Computed values

According to r2SCAN, a Hf substitutional on Nb in cubic NbNi2 (Fd-3m, No. 227) (substitution level 1/8) (remark: doubtful) has a net spin moment of the cell of 10.4 μB.

At the HSE06 level, a B substitutional on C (site 2 of 2) in cubic Si8C7Ge (F-43m, No. 216) (substitution level 1/28) (remark: doubtful) shows a net spin moment of the cell of 0.250 μB and a largest spin moment on one atom of 0.033 μB.

According to TASK, a N substitutional on O (3-fold site) in weberite-type Na2Te2O7 (substitution level 1/28) has a net spin moment of the cell of 1.002 μB and a largest spin moment on one atom of 0.643 μB.

According to N12, a Pb substitutional on Na (site 1 of 2) in orthorhombic Na2NiGaF7 (Imma, No. 74) (substitution level 1/8) (remark: not the ground state) has a net spin moment of the cell of 7 μB and a largest spin moment on one atom of 1.512 μB.

According to optB86b-vdW, Au substituting for Ni in BaNiO3 (P63mc) (1 in 6) has a net spin moment of the cell of 1 μB and a largest spin moment on one atom of 0.321 μB.

According to LDA, Bi substituting for Se (site 2 of 2) in SeO2 (Pmc21) (1 in 8) has a net spin moment of the cell of 1 μB and a largest spin moment on one atom of 0.343 μB.

According to LDA, a Se substitutional on N in monoclinic AgNCO (P2_1/m, No. 11) (substitution level 1/12) has a net spin moment of the cell of 1 μB and a largest spin moment on one atom of 0.377 μB.

At the r2SCAN level, a Pb substitutional on Al in monoclinic HAlSO5 (C2/c, No. 15) (substitution level 1/4) shows a net spin moment of the cell of 1 μB and a largest spin moment on one atom of 0.213 μB.